r²SCAN gives GeSc2S2Te2 in Imm2 (+1.5% uniaxial strain along [010]) a longest Sc–neighbour distance in the first coordination sphere of 2.967 Å and an average strain perpendicular to the loading direction of -0.145 %.
r²SCAN predicts that Sc2TiO5 in Cmcm has a longest Sc–neighbour distance in the first coordination sphere of 2.244 Å.
r²SCAN gives Sc2ZrNiCu2Al3 in Amm2 a longest Sc–neighbour distance in the first coordination sphere of 3.034 Å.
r²SCAN predicts that Y5ScSb6 in C2/m (+1.5% biaxial strain in the (001) plane) has a longest Sc–neighbour distance in the first coordination sphere of 3.035 Å and a relative change in the (001) interplanar spacing of -1.361 %.
r²SCAN predicts that ordered Sc3Te0.5Se0.5 in Amm2 (+2% biaxial strain in the (001) plane) has a longest Sc–neighbour distance in the first coordination sphere of 3.426 Å and a relative change in the (001) interplanar spacing of -1.280 %.
r²SCAN gives LaY2ScP4 in Imma (-0.75% biaxial strain in the (001) plane) a longest Sc–neighbour distance in the first coordination sphere of 2.853 Å and a relative change in the (001) interplanar spacing of 0.444 %.
r²SCAN gives La2Sc4As2S in Cm (-1.6% biaxial strain in the (001) plane) a longest Sc–neighbour distance in the first coordination sphere of 3.070 Å and a relative change in the (001) interplanar spacing of 1.445 %.
HSE06 predicts that Sc6S2OSe6 in Imm2 (-1.2% biaxial strain in the (001) plane) has a longest Sc–neighbour distance in the first coordination sphere of 2.597 Å and a relative change in the (001) interplanar spacing of 1.570 %.
r²SCAN gives ordered ScTe0.75Se0.25 in Cmmm (-2.4% uniaxial strain along [100]) a longest Sc–neighbour distance in the first coordination sphere of 3.135 Å and an average strain perpendicular to the loading direction of 0.820 %.